crystal; symmetry; functional; result
Sr7Ti2O11; I4/mmm, no. 139; r2SCAN; calculated direct band gap 2.49 eV
LiSr2ReH6; Fm-3m, no. 225; PBE; mean atomic volume 11.3 A^3/atom